Simulation summary

When Cu2MgS2 (space group P-3m1, #164) is calculated with r2SCAN, the volumetric mass density is 4.65 g/cm3, the signed distance to the hull of all other phases (positive above) is 60 meV/atom and the E_coh is 3.82 eV/atom.

We ran r2SCAN+U on K8Ge3V13O40 (space group P1) and found that its volumetric mass density is 3.31 g/cm3 and its signed distance to the hull of all other phases (positive above) is 33 meV/atom.

When BeMn3O4 (space group P-43m, #215) is calculated with r2SCAN+U, the volumetric mass density is 4.40 g/cm3 and the signed distance to the hull of all other phases (positive above) is 80 meV/atom.

We ran r2SCAN on SrYbAg2Sb2 (space group P3m1, #156) (spin polarization neglected) and found that its volumetric mass density is 7.49 g/cm3, its E_coh is 3.26 eV/atom and its density of states at the Fermi energy is 0.17 per eV per atom.

When Mg2Ni6B (space group Fm-3m, #225) is calculated with PBEsol, the volumetric mass density is 6.83 g/cm3 and the density of states at the Fermi energy is 0.95 per eV per atom.

We ran PBE on ScAsO4 (space group I41/a) and found that its volumetric mass density is 4.78 g/cm3, its signed distance to the hull of all other phases (positive above) is 25 meV/atom and its E_coh is 5.46 eV/atom.

We ran r2SCAN on Co2IrPd2 (space group Immm, #71) and found that its volumetric mass density is 12.86 g/cm3, its E_coh is 4.90 eV/atom and its density of states at the Fermi energy is 0.842 per eV per atom.

We ran r2SCAN on PbHfF6 (space group R-3m, #166) and found that its volumetric mass density is 7.23 g/cm3, its signed distance to the hull of all other phases (positive above) is 82 meV/atom and its E_coh is 5.27 eV/atom.

When CeCu2Al5 (space group Immm, #71) is calculated with r2SCAN, the volumetric mass density is 4.85 g/cm3, the signed distance to the hull of all other phases (positive above) is -10 meV/atom, the E_coh is 4.11 eV/atom and the density of states at the Fermi energy is 0.27 per eV per atom.

When LaMn2F7 (space group I4/mmm, #139) is calculated with r2SCAN, the volumetric mass density is 5.37 g/cm3, the signed distance to the hull of all other phases (positive above) is 77 meV/atom and the E_coh is 5.12 eV/atom.

When Ba2PdH6 (space group Cmce, #64) is calculated with r2SCAN, the volumetric mass density is 4.96 g/cm3, the signed distance to the hull of all other phases (positive above) is -53 meV/atom and the E_coh is 3.04 eV/atom.

We ran PBE on CaPdSn (space group P-62m) and found that its volumetric mass density is 6.41 g/cm3, its signed distance to the hull of all other phases (positive above) is 29 meV/atom, its E_coh is 3.70 eV/atom and its density of states at the Fermi energy is 0.50 per eV per atom.